IGZO (InGaZnO₄) in P2/m, interstitial F, ordered cation arrangement, most stable geometry at each charge q
functional: HSE06
remark: the same atoms are lower as another defect; the supercell may bias an open shell's anisotropy; not checked against measurements
change in formation energy at a hydrostatic volume change of -1.5% (charge +1, Fermi level at the valence band top): 211 meV
change in formation energy at a hydrostatic volume change of +1.5% (charge +1, Fermi level at the valence band top): -209 meV
change in formation energy at -2% biaxial strain in the (001) plane (charge +1, Fermi level at the valence band top): 326 meV
change in formation energy at +2% biaxial strain in the (001) plane (charge +1, Fermi level at the valence band top): -278 meV
change in formation energy at -1% strain under uniaxial stress along [100] (charge +1, Fermi level at the valence band top): 52 meV
change in formation energy at +1% strain under uniaxial stress along [100] (charge +1, Fermi level at the valence band top): -54 meV

gas-phase reaction Mo(EtCp)2H2 + NH3 → Mo(EtCp)H2(NH2) + EtCpH
functional: transition-state theory on ωB97M-V//PBE0-D3(BJ)
remark: not checked against measurements; the saddle lies below the separated products; the barrier from the reactants' complex may be much higher
log10 of the rate per molecule in s⁻¹ under 100 Pa of the co-reactant (200 °C): -22.2
log10 of the rate per molecule in s⁻¹ under 100 Pa of the co-reactant (300 °C): -17.9
log10 of the rate per molecule in s⁻¹ under 100 Pa of the co-reactant (400 °C): -14.9

amorphous In-Zn oxide (In:Zn = 1:3), Zn atom (bonded to 4 O; 3.96 Å from the defect) at an O vacancy (charge +2; the missing O was bonded to 3 In and 1 Zn; nearest metals Zn at 1.7 Å, In at 2.6 Å, In at 2.7 Å, In at 2.8 Å and Zn at 3.2 Å)
functional: LAK on r²SCAN geometries
remark: such values missed their lab check; a learned potential made the glass; includes a lasting rearrangement of the glass
quadrupole coupling C_Q of ⁶⁷Zn: 25.4 MHz

gas-phase EI fragmentation COF₂ + e⁻ → [FCO]⁺ + F + 2e⁻
functional: r²SCAN-D4//ωB97X-D3(BJ)
remark: not checked against measurements
thermochemical threshold energy at 0 K: 14.65 eV

gas-phase dissociation Nb(NtBu)(NEt2) → Nb(NtBu) + NEt2
functional: PBE0-D3(BJ)//ωB97X-D3(BJ)
remark: not checked against measurements; a ground state's spin is unsure
bond dissociation energy at 0 K: 3.15 eV

the aqueous cleavage of the Ge-H bond of Ge(SiH3)2F-H (a cluster model of SiGe) by HF, 3 further explicit waters, etchant at 1 mol/L, an alternative to the lowest path found, direct path with no adduct
functional: ωB97M-V/SMD//B3LYP-D4
remark: this method missed its lab check; ωB97M-V's barriers for Ge and SiGe are far above those from measured etch rates
Gibbs energy barrier at 25 °C (largest rise from the reactants or any minimum reached first): 122.9 kJ/mol

gas-phase reaction Fe(C2H4)(CO)4 → Fe(C2H4)(CO)3 + CO
functional: a collision-limit estimate on PBE0-D3(BJ)
remark: not checked against measurements; a ground state's spin is unsure
log10 of an upper bound on the high-pressure rate constant in s⁻¹ (200 °C): 4.3
log10 of an upper bound on the high-pressure rate constant in s⁻¹ (300 °C): 7.0
log10 of an upper bound on the high-pressure rate constant in s⁻¹ (400 °C): 8.9

germanium (space group Fd-3m) substitutionally doped with tin to 8.1×10²⁰ atoms/cm³ (1.85 atomic percent), non-SOC calculation, ordered array of neutral impurities, host at its undoped r2SCAN lattice constants, conduction band edge defined at L
functional: TASK on r²SCAN geometries
remark: not checked against measurements
number of free carriers per dopant in the host's bands: 0.00